Calculated properties

TbCoSi3 (space group I4mm) / r2SCAN / Co–Si nearest-neighbor distance 2.20 Å / Tb–Si nearest-neighbor distance 2.95 Å
tetragonal Ti3Ir2Au (space group P4/mmm, no. 123) / r2SCAN / Ti–Ir nearest-neighbor distance 2.65 Å / Ti–Au nearest-neighbor distance 2.88 Å
triclinic CaHf15O31 (space group P1, no. 1) / r2SCAN / Hf–O nearest-neighbor distance 1.97 Å / Ca–O nearest-neighbor distance 2.20 Å
tetragonal Nb3Ru (space group P4/mmm, no. 123) / r2SCAN / shortest Nb–Nb distance 2.79 Å / Nb–Ru nearest-neighbor distance 2.79 Å
monoclinic TlCuGaF6 (space group C2, no. 5) / r2SCAN+U / Ga–F nearest-neighbor distance 1.86 Å / Cu–F nearest-neighbor distance 1.94 Å / Tl–F nearest-neighbor distance 2.72 Å
orthorhombic Rb5GdO4 (space group Pmmn, no. 59) / r2SCAN+rVV10 / Gd–O nearest-neighbor distance 2.18 Å / Rb–O nearest-neighbor distance 2.78 Å
monoclinic CsI2 (space group C2/m, no. 12) / r2SCAN+rVV10 / shortest I–I distance 2.90 Å / Cs–I nearest-neighbor distance 3.78 Å
hexagonal PtZnIn (space group P-62m, no. 189) / r2SCAN / Pt–Zn nearest-neighbor distance 2.59 Å / Pt–In nearest-neighbor distance 2.77 Å
NaYCoWO6 (space group P21) / r2SCAN+U / W–O nearest-neighbor distance 1.82 Å / Co–O nearest-neighbor distance 2.08 Å / Y–O nearest-neighbor distance 2.25 Å / Na–O nearest-neighbor distance 2.30 Å
hexagonal Zr7Rh3 (space group P6_3mc, no. 186) / r2SCAN / Zr–Rh nearest-neighbor distance 2.63 Å
hexagonal Ca5CdPb3 (space group P6_3/mcm, no. 193) / r2SCAN / Ca–Cd nearest-neighbor distance 3.21 Å / Ca–Pb nearest-neighbor distance 3.23 Å
NaMgMnCl6 (space group C2/c) / r2SCAN+U / Mn–Cl nearest-neighbor distance 2.33 Å / Mg–Cl nearest-neighbor distance 2.41 Å / Na–Cl nearest-neighbor distance 2.72 Å
Ni5Pt4Cu (space group C2/m) / r2SCAN / Ni–Pt nearest-neighbor distance 2.53 Å / shortest Ni–Ni distance 2.57 Å / Pt–Cu nearest-neighbor distance 2.61 Å
triclinic C15H15NO2 (space group P-1, no. 2) / r2SCAN+rVV10 / H–O nearest-neighbor distance 0.98 Å / H–N nearest-neighbor distance 1.04 Å / C–H nearest-neighbor distance 1.08 Å / C–O nearest-neighbor distance 1.28 Å / shortest C–C distance 1.37 Å
Sc2Mo4In3C3 (space group C2/c) / r2SCAN / Mo–C nearest-neighbor distance 2.09 Å / Sc–C nearest-neighbor distance 2.28 Å / shortest In–In distance 2.98 Å
rhombohedral Hf2Fe9Al8 (space group R-3m, no. 166) / r2SCAN / shortest Fe–Fe distance 2.43 Å / Fe–Al nearest-neighbor distance 2.49 Å / Hf–Fe nearest-neighbor distance 2.90 Å
monoclinic Sr2In3Ge (space group Cm, no. 8) / r2SCAN / In–Ge nearest-neighbor distance 2.89 Å / shortest In–In distance 2.92 Å / Sr–Ge nearest-neighbor distance 3.37 Å / Sr–In nearest-neighbor distance 3.37 Å
tetragonal Ba2Y2Bi2S (space group I4/mmm, no. 139) / r2SCAN+rVV10 / Y–S nearest-neighbor distance 2.60 Å / Ba–S nearest-neighbor distance 3.10 Å / Y–Bi nearest-neighbor distance 3.39 Å
orthorhombic BaAg2SiSe4 (space group I222, no. 23) / r2SCAN+rVV10 / Si–Se nearest-neighbor distance 2.28 Å / Ag–Se nearest-neighbor distance 2.59 Å / Ba–Se nearest-neighbor distance 3.38 Å
tetragonal Mn2IrGa (space group P4/mmm, no. 123) / r2SCAN / Ir–Ga nearest-neighbor distance 2.66 Å / shortest Mn–Mn distance 2.66 Å
rhombohedral Li2(BH4)(NH2) (space group R-3, no. 148) / r2SCAN / N–H nearest-neighbor distance 1.02 Å / B–H nearest-neighbor distance 1.22 Å / Li–H nearest-neighbor distance 1.98 Å / Li–N nearest-neighbor distance 2.03 Å
tetragonal Zr3Cu4Sn6 (space group I4/mmm, no. 139) / r2SCAN / Cu–Sn nearest-neighbor distance 2.53 Å / shortest Sn–Sn distance 2.75 Å / Zr–Sn nearest-neighbor distance 2.99 Å
cubic Sr2MnTiO6 (space group Pm-3m, no. 221) / r2SCAN+U / Mn–O nearest-neighbor distance 1.89 Å / Ti–O nearest-neighbor distance 1.92 Å / Sr–O nearest-neighbor distance 2.69 Å
hexagonal SrGaGe (space group P-6m2, no. 187) / r2SCAN / Ga–Ge nearest-neighbor distance 2.46 Å / Sr–Ga nearest-neighbor distance 3.41 Å